1. InBi (space group Cmce, no. 64): r2SCAN+rVV10 calculated band gap with spin-orbit coupling 0.00 eV